the reactant complex of the gas-phase abstraction TiCl4 + CH3 → TiCl3 + CH3Cl, doublet
functional: r²SCAN-D4//ωB97X-D3(BJ)
remark: not checked against measurements
enthalpy relative to the separated reactants at 298 K: -3.5 kJ mol⁻¹

t-phase (P42/nmc) HfO2 with Y and Ge dopants on 12.5% and 6.25% of the cation sites and compensating vacancies on 3.12% of the O sublattice, stress-free, one quasi-random Hf26Y4Ge2O62 cell
functional: r²SCAN+rVV10
remark: the tetragonal cell is distorted, and is tetragonal only on average
mean net Bader charge of Y: 2.25 e
mean net Bader charge of Hf: 2.73 e
mean net Bader charge of Ge: 2.51 e
mean net Bader charge of O: -1.37 e

first transition state in the aqueous cleavage of the Si-Si bond of Si(OSiH3)3-SiH3 (a cluster model of silicon under its native oxide) by F⁻, 3 further explicit waters, etchant at 1 mol/L, associative path; at this point: Si-F forms
functional: B3LYP-D4/C-PCM
d(Si–Si) for the bond to the leaving group: 2.323 Å
imaginary frequency magnitude: 76 1/cm
interatomic distance r(Si-F) for the developing bond: 2.230 Å
angle between the forming bond and the leaving-group bond: 74 °

bare (110) face of molybdenum, inhibitor layer of N,N-dimethylaniline (bound by PhNMe2 → C8H10N* + ½ H2), 1.54 nm² cell, 0.7 molecules per nm²
functional: r²SCAN+rVV10
mean C-Mo bond length to the surface: 2.45 Å
mean N-Mo bond length to the surface: 2.21 Å
average Bader partial charge of the largest surface-bound fragment of a molecule: -1.40 e
change in cell dipole moment relative to the uninhibited surface, positive with the positive end outward: 0.81 e Å

bare (0001) face of ruthenium, reaction Hf(NMe2)4 → C8H23HfN4* + H* (by C-H scission; Hf(NMe2)4 = tetrakis(dimethylamido)hafnium) at a full inhibitor layer of butanoic acid (bound by nPrCOOH → C4H7O2* + ½ H2; 6.3 per nm²), less one molecule per cell,, 1.57 nm² cell, gas at 10 Pa
functional: transition-state theory on optB88-vdW//r²SCAN+rVV10
remark: not checked against measurements; a product has no bond to the surface, and might desorb; with estimated vibrations
base-10 logarithm of the reverse rate coefficient in s⁻¹ at 250 °C: 3.0

the gas-phase dissociative electron attachment e⁻ + SnMe3(OPh) → SnMe3⁻ + OPh
functional: ωB97M-V//ωB97X-D3(BJ)
remark: not checked against measurements
thermochemical threshold Eth(0 K): 1.39 eV

the gas-phase protolysis InF3 + CH3OH → In(CH3O)F2 + HF
functional: ωB97X-D3(BJ)
In-O distance (new bond, first product): 1.95 Å
In–O Mayer bond order in the first product (new bond): 1.02
q_Hirshfeld(In) in product 1: 0.92 e
new H–F bond length in the second product: 0.93 Å
BO_Mayer(H–F) of the new bond in product 2: 0.97

amorphous In-Ga-Zn oxide (In:Ga:Zn = 5:1:3), O atom (neighbours Ga at 1.87 Å (which has 4 O), Zn at 2.00 Å (4 O), In at 2.15 Å (5 O), In at 2.43 Å (6 O)), defect-free, quenched sample 2, 1 eV broadening, energy scale calibrated to ZnO's measured peak
functional: r²SCAN with a full core hole
remark: such values missed their lab check; a learned potential made the glass
E_onset (O K-edge, σ = 0.25 Mb): 532.55 eV
O K-edge XAS centroid (528–548 eV): 538.22 eV
location of the 1st of 2 maxima in the O K-edge absorption cross-section: 534.8 eV
hν at the 2nd of 2 O K-edge absorption maxima: 545.3 eV

reaction Cu(dmap)2* → Cu(CH3N(CH3)CH2CH(CH2)O)(dmap)* + H* on Al-terminated θ-CuAl2(001) precovered with 3.8 CH3 per nm², 1.83 nm² cell, dmap: 1-dimethylamino-2-propoxide
functional: rev-vdW-DF2
remark: this method missed its lab check on clean surfaces' barriers; the surface itself rearranges; the layer rearranges into a higher form than its reference, and a lower one may exist; the search may have missed a lower arrangement of the layer
activation energy (Ea) relative to the adsorbed reactant state: 1.50 eV
saddle-point energy with respect to the gaseous reactant: -3.06 eV

α-Al2O3 (R-3c), C on Al's site next to N on O's site, charge +1, spin 1/2, about C1 symmetry, nucleus: O with 4 Al at 1.84 to 2.03 Å, 2.79 Å from the atom with the most spin
functional: r²SCAN on HSE06 geometries
remark: this charge is never the stable one; in a test radical the isotropic part was over 25% off the all-electron value
¹⁷O hyperfine coupling (Axx + Ayy + Azz)/3: -4.63 MHz
anisotropic part b of the ¹⁷O hyperfine interaction (A∥ = a_iso + 2b): -4.15 MHz

B1 N1 (F-43m), carbon–oxygen complex (CN–ON), charge 0, atom: O with 4 B at 1.59 to 1.74 Å, part of the defect
functional: DFT (r2SCAN)
QTAIM atomic charge of O in the ground state: -1.56 e

1T-PdTe2
functional: PBEsol + Boltzmann transport with electron-phonon scattering
remark: the same calculation in r2SCAN missed its lab check; without dispersion, so weakly bound layers or chains may lie too far apart
ρa(295 K), phonon-limited: 16.3 μΩ·cm
phonon-limited electrical resistivity along c at 295 K: 19.7 μΩ·cm
phonon-limited ρ (295 K, from direction-averaged σ): 17.3 μΩ·cm
electron mean free path λ at 295 K, from the ρλ product and the phonon-limited resistivity: 7.33 nm

A-type La2O3, interstitial carbon (C_i)
functional: DFT (r2SCAN)
minimum C–O interatomic distance in charge state +4: 1.29 Å
minimum C–O interatomic distance in charge state 0: 1.30 Å
minimum C–O interatomic distance in charge state -1: 1.37 Å
minimum C–O interatomic distance in charge state -2: 1.39 Å

wurtzite Al0.83Sc0.17N with Lu on 4.17% of the cation sites, stress-free, one quasi-random Al38Sc8Lu2N48 cell, lowest unconstrained path found for polarization reversal in 48 formula units
functional: DFT (r2SCAN)
remark: not checked against measurements
polarisation switching barrier: 71.7 meV per formula unit

amorphous 2:1:1 indium-gallium-zinc oxide, In atom (bonded to 5 O; 2.66 Å from the defect) at interstitial H (charge -1; as a hydroxyl; nearest metals In at 2.5 Å, In at 2.7 Å, Zn at 2.7 Å, In at 2.8 Å and Ga at 3.0 Å)
functional: LAK on r²SCAN geometries
remark: such values missed their lab check, which had only other elements; a learned potential made the glass; metals trap two of the electrons, and in HSE06 such forms are almost never as stable as charge +1; includes a lasting rearrangement of the glass; the sign means little, as η is near 1
C_Q(¹¹⁵In): 186 MHz

dissociation of adsorbed Al(C2H5)Br into adsorbed AlBr and C2H5 on the Al-terminated Al3Ti(110) surface
functional: rev-vdW-DF2
remark: this method puts whole depositions too far uphill
reaction energy E_rxn, non-interacting separate adsorbates: 0.47 eV